DFT-HSE06 predicts that cubic BTO has a ΔH$_f$ of -3.22 eV/atom. When BaTiO3 (P4mm) is measured, the formation enthalpy is -1659.8 kJ/mol (298 K).
DFT-HSE06 gives Cs2NaBiO3 [P213] a ΔH$_f$ of -1.29 eV/atom.
DFT-r2SCAN gives ThMg$_2$P$_2$ [P$\bar{3}$m1] a ΔH$_f$ of -0.99 eV/atom.
DFT-r2SCAN gives SrCa$_3$P$_2$I$_2$ [R$\bar{3}$m] a ΔH$_f$ of -1.64 eV/atom.
DFT-r2SCAN predicts that Mn$_2$In$_2$Ti$_4$N$_5$ [P$\bar{3}$m1] has a ΔH$_f$ of -1.27 eV/atom.
DFT-r2SCAN gives BaScGe [I4/mmm] a ΔH$_f$ of -0.67 eV/atom.
r²SCAN+rVV10 gives Al$_4$Sb$_2$Te$_3$ [Imm2] a ΔH$_f$ of -0.39 eV/atom.
r²SCAN+rVV10 predicts that BiTiRuO$_6$ [P312] has a ΔH$_f$ of -1.97 eV/atom.
r²SCAN+rVV10 predicts that Y2MgCd3As2Se4 [Pm] has a ΔH$_f$ of -1.17 eV/atom.
DFT-r2SCAN predicts that Hf$_3$OsAu$_2$Al [Cmcm] has a ΔH$_f$ of -0.45 eV/atom.
r²SCAN+rVV10 predicts that K$_2$Ba$_2$Te$_3$ [P2$_1$3] has a ΔH$_f$ of -1.71 eV/atom.
DFT-r2SCAN gives titanium trialuminide (TiAl$_3$) [R$\bar{3}$m] a ΔH$_f$ of -0.15 eV/atom. When TiAl3 (DO22, I4/mmm) is measured, the formation enthalpy is -146.4 kJ/mol (298 K).